Simulation summary

1. RbAgSe$_{4}$ (No. 19): r²SCAN+rVV10 C$_{11}$ 50.8 GPa, C$_{12}$ 13.3 GPa, C$_{13}$ 9.3 GPa, C$_{22}$ 28.4 GPa, C$_{23}$ 12.9 GPa, C$_{33}$ 32.3 GPa
2. NiPd$_{3}$Ge$_{4}$ (No. 6): DFT (r2SCAN) C$_{46}$ -5.3 GPa
3. CuAl (No. 51): DFT (r2SCAN) C$_{11}$ 191 GPa, C$_{12}$ 111 GPa, C$_{13}$ 87.7 GPa, C$_{22}$ 229 GPa, C$_{23}$ 84.3 GPa, C$_{33}$ 218 GPa
4. perite (PbBiO$_{2}$Cl): DFT (r2SCAN) C$_{44}$ 16.0 GPa, C$_{55}$ 19.1 GPa, C$_{66}$ 14.2 GPa